Computed values

Pd2GeO6 in C2/m, no. 12 by r2SCAN+SOC -> electrical conductivity per relaxation time σ/τ of the undoped material in its most conductive direction at 900 K 0.0013 ×10¹⁸ per Ω m s, σ/τ (no doping, second principal direction, T = 900 K) 0.00076 ×10¹⁸ per Ω m s, intrinsic conductivity per relaxation time σ/τ at 900 K along the least conductive axis 0.00051 ×10¹⁸ per Ω m s
magnesium molybdenum nitride (Mg3MoN4) in Pmn21, no. 31, evaluated at temperature T = 600 K by r²SCAN -> phonon frequency below which 50% of the heat is carried 93 cm^-1, phonon frequency below which 90% of the heat is carried 234 cm^-1
strontium lithium aluminum nitride in P-1, no. 2 by r²SCAN (remark: without LO-TO splitting) -> highest phonon wavenumber at q = 0 (without LO–TO splitting) 840 cm^-1
Sn2Na3ClF6 in R-3c, no. 167, n-type carriers by r2SCAN+SOC -> thermoelectric power at 300 K and a carrier density of 1e+18 cm⁻³ -593 μV K⁻¹, thermoelectric power at 300 K and a carrier density of 1e+19 cm⁻³ -394 μV K⁻¹, thermoelectric power at 300 K and a carrier density of 1e+20 cm⁻³ -197 μV K⁻¹, thermoelectric power at 300 K and a carrier density of 1e+21 cm⁻³ -48 μV K⁻¹